Calculated properties

YTiNbO₆ (space group Pna2₁, orthorhombic) | r²SCAN+U | volume per atom 12 Å³ per atom
Sc₂ZrN(0 1 0) surface (space group Immm, orthorhombic) | r²SCAN+rVV10 | surface energy 1.6 J/m²
PtGaGe(1 1 1) surface (space group F4̄3m, cubic) | RPBE | adsorption energy of intact O₂ (RPBE) -0.57 eV
Sc₂BiTe (space group R3̄m, rhombohedral) | r²SCAN+rVV10 | shear modulus 39 GPa | Young's modulus 97 GPa
CuAl(SO₄)₂ (space group C2/m, monoclinic) | r²SCANh | heat of formation -1.7 eV/atom
GdBiSe₃ (space group Pnma, orthorhombic) | r²SCAN+rVV10 | maximum local magnetic moment 7.01 μ_B | net magnetization 0.00 T | energy of the lowest non-ferromagnetic order relative to the ferromagnetic state -1 meV per magnetic atom
Hf3NbO (space group Pm-3m) | r2SCAN | shear modulus 82 GPa | Young's modulus 210 GPa
Ti₃TaC₄ (space group Pm3̄m, cubic) | r2SCAN | specific surface energy of the easiest face in its most favourable termination 1.64 J/m² | work function Φ for the most stable facet and termination 3.88 eV
SnMoO2 (space group C2/m) | r2SCAN | volume per atom 15 Å³ per atom
NaGdTi2O6 (space group Pmn21) | r²SCAN+U (remark: the magnetic order is undecided) | maximum local magnetic moment 6.87 μ_B | net magnetization 0.73 T | energy of the lowest non-ferromagnetic order relative to the ferromagnetic state 0.0 meV per magnetic atom
Pr2(CN2)3 (space group C2/m) | HSE06 (remark: 4f levels left out) | calculated E_gap 3.6 eV
RbKCO₃ (space group P2₁/c, monoclinic) | HSE06 | calculated E_gap 5.5 eV